Crystal; Space group; Case; Method; Remark; Isotropic ²⁹Si hyperfine parameter A_iso [MHz]; ²⁹Si anisotropic hyperfine parameter b (with A∥ = a + 2b) [MHz]
c-Si; -; Ru interstitial, charge +1, spin 1/2, about D2d symmetry, nucleus: Si with 4 Si at 2.33 to 2.40 Å and 1 Ru at 2.44 Å, 2.44 Å from the atom with the most spin, mean of 4 alike; r2SCAN on HSE06 geometries; the isotropic part lacks core polarization; -17.8; -8.93
low quartz (SiO2); -; substitutional Sn impurity at the Si site neighboring a native O interstitial, charge +1, spin 1/2, about C1 symmetry, nucleus: Si with 4 O at 1.61 to 1.62 Å, 3.67 Å from the atom with the most spin; r2SCAN on HSE06 geometries; the isotropic part lacks core polarization; 0.47; -0.26
β-Si3N4; P63/m; As on N's site, charge -1, spin 1/2, on the N site with 3 Si at a mean 1.74 Å, about C1 symmetry, nucleus: Si with 4 N at 1.72 to 1.80 Å and 1 Si at 2.44 Å, 2.44 Å from the atom with the most spin; PBEsol on HSE06 geometries; "this charge is never the stable one; the isotropic part lacks core polarization"; -38.9; -16.2
3C-SiC; F-43m; vacancy of Si next to interstitial H, 3C polytype, charge 0, spin 3/2, about C3v symmetry, nucleus: Si with 4 C at 1.88 to 1.89 Å, 4.61 Å from the atom with the most spin, mean of 3 alike; DD-PBE0 on HSE06 geometries; "a state with opposed spins is lower; not HSE06's ground state; the isotropic part lacks core polarization"; -1.98; -0.48